Simulation summary

DFT-PBEsol predicts that atomic hydrogen adsorbed on the (100) surface of N1 Ti1 (space group Fm-3m) (unreconstructed vicinal (501) surface, steps along [010], 10.5 Å terraces, one H per 8.4 Å of step, H at the step bonded to 1 step-foot Ti and 1 step-edge Ti) (remark: not checked against measurements) has an E − E(most stable terrace site) of -1.01 eV.